Compound	Space group	System	Method	Remark	Result
KLi6IrO6	R-3m	neutral O vacancy, 28-atom cell	PBEsol	-	density of states within about 0.4 eV of the Fermi level 0.321 states/eV per atom; spin polarisation near the Fermi level -73.14 %; net spin moment of the cell 4 μB; largest spin moment on one atom 1.095 μB
Hf2Zn	I4/mmm	-	PET-OMat-S (machine-learned potential)	-	formation energy -0.19 eV per atom
MgTe	Imm2	As substituting for Te, under +0.5% of biaxial strain in the (110) plane, 1 in 16	HSE06	doubtful	net spin moment of the cell 1 μB
Hf4C2AsTe	P-6m2	-	r2SCAN	-	density of states within about 0.4 eV of the Fermi level 0.293 states/eV per atom
PbZrO3(110) surface	P21/c	thickness t = 8.7 Å	MS-PBEl	-	electron affinity 2.58 eV
Fe4PdNi7(001) surface	P-1	thickness t = 6.1 Å	r2SCAN	-	surface energy 2.27 J/m²
SrYZn2Ga2(11-20) surface	P-3m1	thickness t = 6.7 Å	HSE06	doubtful: it includes the strain energy of another functional's geometry	surface energy 1.20 J/m²
BeCdSnPbAs4	I-4	-	PBEsol+D3	doubtful: it includes the strain energy of another functional's geometry	formation energy -0.04 eV per atom
wolframite-type MgMoO4	P2/c	Hf substituting for Mo, 1 in 4	HSE06	doubtful: it includes the strain energy of another functional's geometry	substitution energy 0.10 eV
VW	Pm-3m	Ti_V, 1 out of 16	AM05	doubtful: it includes the strain energy of another functional's geometry	substitution energy 0.46 eV
V5Ru2(100) surface	C2/m	thickness t = 9.3 Å	r2SCAN+SOC	-	density of states within about 0.2 eV of the Fermi level 0.993 states/eV per atom
YScAlN3	P3m1	Zn_Al (site 1 of 2), 1 out of 8	r2SCAN+D3(BJ)	doubtful: the moment doesn't fit the electron count, so bands are partly filled on this k-mesh	net spin moment of the cell 0.861 μB; largest spin moment on one atom 0.086 μB
Ra2ScWO6	Fm-3m	neutral W-on-Sc antisite, 40-atom cell	r2SCAN	-	density of states within about 0.4 eV of the Fermi level 0.272 states/eV per atom
Zr2TaNbGe2	Immm	-	MS-PBEl	-	density of states within about 0.4 eV of the Fermi level 0.506 states/eV per atom
Mo4N3	Imm2	O_N (site 2 of 2), 16.7% O doping	r2SCAN	-	density of states within about 0.4 eV of the Fermi level 0.408 states/eV per atom
Ag3AuCu2Ga4	Amm2	-	r2SCAN	-	density of states within about 0.4 eV of the Fermi level 0.290 states/eV per atom
ordered Si0.5Ge0.2Sn0.3	Imm2	As_Ge (next to 4 Sn), 1 out of 6	HSE06	-	theoretical widest gap near the Fermi level 0.540 eV; theoretical gap between filled and empty levels 0.000 eV
Rb2BaO2	C2/m	Cl_O, 1 out of 14	vdW-DF-cx	doubtful: it includes the strain energy of another functional's geometry	substitution energy -0.07 eV
Sc4Li2Al3Ga	Amm2	-	r2SCAN	-	formation energy -0.33 eV per atom
Rb4PbBr6	R-3c	Se_Br, 8.33% Se doping	LDA	-	net spin moment of the cell 1 μB; largest spin moment on one atom 0.560 μB
ordered Cd0.25Zn0.75Te(11-20) surface	R3m	thickness t = 8.7 Å	PET-OMat-S (machine-learned potential)	-	surface energy 0.20 J/m²
BaSr2Ca4	P3m1	neutral Sr_Ba, calculated in a cell of 28 atoms	r2SCAN	-	largest shift of a host atom 0.036 Å
ordered Mg0.5Zn0.5O(100) surface	Pmmn	thickness t = 6.0 Å	PBEsol	-	mean distance to the nearest neighbour 1.963 Å; distance between the film's outermost nuclei 4.663 Å; shortest distance between two atoms 1.930 Å
Ag3Al	P-6m2	-	AM05	-	density of states within about 0.2 eV of the Fermi level 0.195 states/eV per atom